the reaction Mo(CH2CHCH2)4(g) + NH3(g) → Mo(s) + 11/3 CH3CHCH2(g) + HCN(g) was studied in RPBE//rev-vdW-DF2 (remark: this method missed its lab check, putting depositions too far uphill), where its electronic energy of reaction equals -1.17 eV, its Gibbs free energy of reaction at 200 °C and 1 bar partial pressure of each gas equals -4.06 eV, its Gibbs free energy of reaction at 300 °C and 1 bar partial pressure of each gas equals -4.61 eV and its Gibbs free energy of reaction at 400 °C and 1 bar partial pressure of each gas equals -5.16 eV. the reaction 1/2 [RhCl(CO)2]2(g) + 1/2 [AlCl3]2(g) + 2 H2(g) → RhAl(s) + 2 CO(g) + 4 HCl(g) was studied in optB88-vdW//rev-vdW-DF2 (remark: this method missed its lab check, putting depositions too far uphill), where its electronic energy of reaction equals 3.41 eV, its Gibbs free energy of reaction at 200 °C and 1 bar partial pressure of each gas equals 1.24 eV, its Gibbs free energy of reaction at 300 °C and 1 bar partial pressure of each gas equals 0.82 eV and its Gibbs free energy of reaction at 400 °C and 1 bar partial pressure of each gas equals 0.40 eV. Within optB88-vdW//rev-vdW-DF2, the reaction Ru(C6H6)(chd)(g) → Ru(s) + 5/3 C6H6(g) + C2H4(g) (chd: 1,3-cyclohexadiene) (remark: this method missed its lab check, putting depositions too far uphill) is found to have an electronic energy of reaction of -0.95 eV, a Gibbs free energy of reaction at 200 °C and 1 bar partial pressure of each gas of -2.31 eV, a Gibbs free energy of reaction at 300 °C and 1 bar partial pressure of each gas of -2.57 eV and a Gibbs free energy of reaction at 400 °C and 1 bar partial pressure of each gas of -2.83 eV. Within rev-vdW-DF2, the reaction Rh(hfac)(CO)2(g) + 7/2 N2O(g) → Rh(s) + 5/2 CF2O(g) + 1/2 CO2(g) + 4 CO(g) + 7/2 N2(g) + HF(g) (hfac: hexafluoroacetylacetonate) (remark: this method missed its lab check, putting depositions too far uphill) is found to have an electronic energy of reaction of -4.65 eV, a Gibbs free energy of reaction at 200 °C and 1 bar partial pressure of each gas of -10.45 eV, a Gibbs free energy of reaction at 300 °C and 1 bar partial pressure of each gas of -11.55 eV and a Gibbs free energy of reaction at 400 °C and 1 bar partial pressure of each gas of -12.64 eV. Within rev-vdW-DF2, the reaction 3 RhF6(g) + 17 SiH3Cl(g) → Rh3Si4(s) + 9/2 SiF4(g) + 17/2 SiCl2(g) + 51/2 H2(g) (remark: this method missed its lab check, putting depositions too far uphill) is found to have an electronic energy of reaction of -39.54 eV, a Gibbs free energy of reaction at 200 °C and 1 bar partial pressure of each gas of -50.74 eV, a Gibbs free energy of reaction at 300 °C and 1 bar partial pressure of each gas of -52.83 eV and a Gibbs free energy of reaction at 400 °C and 1 bar partial pressure of each gas of -54.95 eV. Within rev-vdW-DF2, the reaction NiCp(NO)(g) + 2 SiH3N(CH3)2(g) → NiSi2(s) + 2 CH3NCH2(g) + 2 C2H2(g) + CO(g) + 9/2 H2(g) + 1/2 N2(g) (remark: this method missed its lab check, putting depositions too far uphill) is found to have an electronic energy of reaction of 4.95 eV, a Gibbs free energy of reaction at 200 °C and 1 bar partial pressure of each gas of -0.41 eV, a Gibbs free energy of reaction at 300 °C and 1 bar partial pressure of each gas of -1.36 eV and a Gibbs free energy of reaction at 400 °C and 1 bar partial pressure of each gas of -2.32 eV. Within optB88-vdW//rev-vdW-DF2, the reaction IrCl(CO)3(g) + HCOOH(g) → Ir(s) + CO2(g) + 3 CO(g) + 1/2 H2(g) + HCl(g) (remark: this method missed its lab check, putting depositions too far uphill) is found to have an electronic energy of reaction of 1.94 eV, a Gibbs free energy of reaction at 200 °C and 1 bar partial pressure of each gas of -0.55 eV, a Gibbs free energy of reaction at 300 °C and 1 bar partial pressure of each gas of -1.00 eV and a Gibbs free energy of reaction at 400 °C and 1 bar partial pressure of each gas of -1.45 eV. the reaction 7/3 IrAl(s) + IrCl(CO)3(g) → Al2O3(s) + 1/3 AlCl3(s) + 10/3 Ir(s) + 3 C(s) was studied in rev-vdW-DF2 (remark: this method missed its lab check, putting depositions too far uphill), where its electronic energy of reaction equals -9.24 eV, its Gibbs free energy of reaction at 200 °C and 1 bar partial pressure of each gas equals -7.57 eV, its Gibbs free energy of reaction at 300 °C and 1 bar partial pressure of each gas equals -7.24 eV and its Gibbs free energy of reaction at 400 °C and 1 bar partial pressure of each gas equals -6.91 eV. the reaction Mo(s) + MoBr4(g) → 2 MoBr2(s) was studied in r2SCAN+rVV10//rev-vdW-DF2 (remark: this method missed its lab check, putting depositions too far uphill), where its electronic energy of reaction equals -2.61 eV, its Gibbs free energy of reaction at 200 °C and 1 bar partial pressure of each gas equals -1.39 eV, its Gibbs free energy of reaction at 300 °C and 1 bar partial pressure of each gas equals -1.16 eV and its Gibbs free energy of reaction at 400 °C and 1 bar partial pressure of each gas equals -0.92 eV. the reaction MoH2Cp2(g) + 7 SiHCl3(g) → MoSi2(s) + 5 SiCl4(g) + 5 C2H2(g) + 4 H2(g) + HCl(g) was studied in r2SCAN+rVV10//rev-vdW-DF2 (remark: this method missed its lab check, putting depositions too far uphill), where its electronic energy of reaction equals 10.67 eV, its Gibbs free energy of reaction at 200 °C and 1 bar partial pressure of each gas equals 5.59 eV, its Gibbs free energy of reaction at 300 °C and 1 bar partial pressure of each gas equals 4.65 eV and its Gibbs free energy of reaction at 400 °C and 1 bar partial pressure of each gas equals 3.71 eV. Within rev-vdW-DF2, the reaction Co(iPr-dad)2(g) + SiH4(g) → CoSi(s) + 2 CH3CH(CH3)NCCHNC(CH3)CH3(g) + 4 H2(g) (iPr-dad: 1,4-diisopropyl-1,4-diazabutadiene) (remark: this method missed its lab check, putting depositions too far uphill) is found to have an electronic energy of reaction of 2.27 eV, a Gibbs free energy of reaction at 200 °C and 1 bar partial pressure of each gas of -1.20 eV, a Gibbs free energy of reaction at 300 °C and 1 bar partial pressure of each gas of -1.81 eV and a Gibbs free energy of reaction at 400 °C and 1 bar partial pressure of each gas of -2.42 eV. Within RPBE//rev-vdW-DF2, the reaction Co(CO)3(NO)(g) + 2 SiH3N(CH3)2(g) → CoSi2(s) + 2 CH3NCH2(g) + 3 CO(g) + 4 H2(g) + NO(g) (remark: this method missed its lab check, putting depositions too far uphill) is found to have an electronic energy of reaction of 4.65 eV, a Gibbs free energy of reaction at 200 °C and 1 bar partial pressure of each gas of -0.27 eV, a Gibbs free energy of reaction at 300 °C and 1 bar partial pressure of each gas of -1.15 eV and a Gibbs free energy of reaction at 400 °C and 1 bar partial pressure of each gas of -2.03 eV. Within RPBE//rev-vdW-DF2, the deposition of WSi₂(s) from WCl₅(g) and 9/2 SiH₃N(CH₃)₂(g), releasing 9/2 HN(CH₃)₂(g), 5/2 SiCl₂(g) and 9/2 H₂(g) (remark: this method missed its lab check, putting depositions too far uphill) is found to have an electronic energy of reaction of -0.32 eV, a Gibbs free energy of reaction at 200 °C and 1 bar partial pressure of each gas of -3.82 eV, a Gibbs free energy of reaction at 300 °C and 1 bar partial pressure of each gas of -4.54 eV and a Gibbs free energy of reaction at 400 °C and 1 bar partial pressure of each gas of -5.26 eV. the reaction 2 RuAl(s) + Al(C2H5)3(g) → Ru2Al3(s) + 9/4 C(s) + 15/4 CH4(g) was studied in rev-vdW-DF2 (remark: this method missed its lab check, putting depositions too far uphill), where its electronic energy of reaction equals -3.03 eV, its Gibbs free energy of reaction at 200 °C and 1 bar partial pressure of each gas equals -4.48 eV, its Gibbs free energy of reaction at 300 °C and 1 bar partial pressure of each gas equals -4.75 eV and its Gibbs free energy of reaction at 400 °C and 1 bar partial pressure of each gas equals -5.01 eV. Within r2SCAN+rVV10//rev-vdW-DF2, the reaction 5/2 [AlCl3]2(g) + TiF4(g) + 13/2 H2(g) → Al3Ti(s) + 2 AlClF2(g) + 13 HCl(g) (remark: this method missed its lab check, putting depositions too far uphill) is found to have an electronic energy of reaction of 16.23 eV, a Gibbs free energy of reaction at 200 °C and 1 bar partial pressure of each gas of 12.50 eV, a Gibbs free energy of reaction at 300 °C and 1 bar partial pressure of each gas of 11.74 eV and a Gibbs free energy of reaction at 400 °C and 1 bar partial pressure of each gas of 10.99 eV.